Simulation summary

* CoRu7 (P-6m2, hexagonal): r2SCAN meta-GGA bulk modulus K 313 GPa
* gallium(III) telluride (Ga2Te3) (Imm2, orthorhombic): r2SCAN meta-GGA bulk modulus K 26 GPa
* Sb2Se2S (R-3m, rhombohedral): r2SCAN+D4 bulk modulus K 33 GPa
* double perovskite Sr2CaUO6: r2SCAN meta-GGA bulk modulus K 109 GPa
* beta-manganese sulfide (F-43m, cubic): r2SCAN+rVV10 bulk modulus K 62 GPa; vs expt.: MnS (alabandite, Fm-3m): bulk modulus = 81 GPa (isothermal, static compression)
* NaLa2OsO6 (P21/c, monoclinic): r2SCAN meta-GGA bulk modulus K 116 GPa
* ThTc2Si2 (I4/mmm): r2SCAN meta-GGA bulk modulus K 157 GPa
* FeGa2O4 (Imma): r2SCAN+U bulk modulus K 201 GPa
* LuAgTe2 (P3m1, trigonal): r2SCAN meta-GGA bulk modulus K 48 GPa
* MgRhP (Pnma, orthorhombic): r2SCAN+rVV10 bulk modulus K 149 GPa
* Ag2FeSnSe4 (I-42m): r2SCAN meta-GGA bulk modulus K 53 GPa
* Sc3MgRh2 (P4/mmm, tetragonal): r2SCAN meta-GGA bulk modulus K 86 GPa
* CdIn4Sb4S (R3m, rhombohedral): r2SCAN meta-GGA bulk modulus K 45 GPa
* BaCu2Te2 (Pnma, orthorhombic): r2SCAN+rVV10 bulk modulus K 55 GPa
* NiIrSbO6 (P42nm, tetragonal): r2SCAN+U bulk modulus K 215 GPa
* Hf3N4 (Pnma): r2SCAN+rVV10 bulk modulus K 224 GPa; vs expt.: Hf3N4 (phase not stated): bulk modulus = 227 GPa
* Y2Fe2Ni15 (R-3m, rhombohedral): r2SCAN meta-GGA bulk modulus K 170 GPa
* Hf3Ni4Ge4 (Immm): r2SCAN meta-GGA bulk modulus K 173 GPa
* rhombohedral K2Sn2O3: r2SCAN+rVV10 bulk modulus K 36 GPa
* LaNi5In (P63/mmc, hexagonal): r2SCAN meta-GGA bulk modulus K 132 GPa
* ordered HfSe1.5S1.5 (Pm, monoclinic): r2SCAN+rVV10 bulk modulus K 39 GPa
* Co2N (Pnnm): r2SCAN meta-GGA bulk modulus K 197 GPa
* K2MnTe2 (Ibam, orthorhombic): r2SCAN meta-GGA bulk modulus K 19 GPa
* CdAsP (I212121, orthorhombic): r2SCAN meta-GGA bulk modulus K 48 GPa